Calculated properties

Calculations on InZnF3 (Pm-3m, no. 221) with PET-MAD-S 1.6 (machine-learned potential) yield an isotropic shear modulus μ (Hill approximation) of 29.08 GPa, a Hill Young's modulus E_H of 78.37 GPa, a C11 of 123.7 GPa, a C12 of 66.71 GPa, a C44 of 29.45 GPa and a Poisson's ratio (Voigt–Reuss–Hill average) of 0.348.
Calculations on ZrHf3CN3 (Amm2, no. 38) with PET-OMAD-S (machine-learned potential) yield an isotropic shear modulus μ (Hill approximation) of 158.6 GPa, a Hill Young's modulus E_H of 392.6 GPa, a Poisson's ratio (Voigt–Reuss–Hill average) of 0.238, an aggregate compressional wave velocity V_P of 6.176 km s⁻¹, a v_t (polycrystal) of 3.621 km s⁻¹ and a θ_D from the mean sound velocity of 526.7 K.